{"formula": "interstitial H in amorphous In-Ga-Sn oxide (In:Ga:Sn = 4:1:1)", "case": "mean over sites", "xc": "HISS", "remark": "a learned potential made the glass; not checked against measurements", "lowest single-step proton hopping barrier between O atoms, charge state +1 [eV]": 0.93}
{"formula": "sp²-bonded a-BN with one extra Rh atom", "case": "in the 0 charge state, mean over the most stable site of each cell", "xc": "r²SCAN", "remark": "not checked against measurements; the glass is a bond-switching model; the guest binds to a flaw of the glass in some cells; the glass settled further in some cells", "solution energy with bulk rhodium as the reference state [eV]": 1.18, "solution energy relative to an isolated Rh atom [eV]": -4.23}